{"formula": "a-InGaZnO4 at a low density of 5.53 g/cm³", "case": "hydroxyl's H at interstitial H (charge +1)", "xc": "r²SCAN", "remark": "such values missed their lab check, which had only other elements; a learned potential made the glass; some sites aren't minima in HSE06; some sites include a lasting rearrangement of the glass", "²H quadrupole coupling e²qQ/h (C_Q), average magnitude over the 5 sites with the H-bearing O bonded to 2 In and 1 Zn [MHz]": 0.246, "size of the quadrupole coupling C_Q of ²H (mean over the 3 sites where its O is bonded to 3 In) [MHz]": 0.255, "²H quadrupole coupling e²qQ/h (C_Q), average magnitude over the 4 sites with the H-bearing O bonded to 1 In and 1 Ga [MHz]": 0.235, "size of the quadrupole coupling C_Q of ²H (mean over the 3 sites where its O is bonded to 1 In, 1 Ga and 1 Zn) [MHz]": 0.237}
{"formula": "amorphous In-Ga-Zn oxide (In:Ga:Zn = 1:4:1)", "case": "H on metal at an O vacancy holding one H (charge -1; with two electrons trapped on metals)", "xc": "LAK on r2SCAN geometries", "remark": "such values missed their lab check, which had only other elements; a learned potential made the glass; some sites may ionize in a larger cell; some sites include a lasting rearrangement of the glass; most sites are probably less stable than at charge +1", "unsigned quadrupolar coupling C_Q of the ²H nucleus, average of 6 sites [MHz]": 0.077, "²H quadrupole coupling e²qQ/h (C_Q), smallest magnitude among 6 sites [MHz]": 0.062, "upper end of the range of ²H C_Q magnitudes at 6 sites [MHz]": 0.090, "standard deviation (1σ) of the magnitude of the ²H quadrupolar coupling constant C_Q over 6 sites [MHz]": 0.009}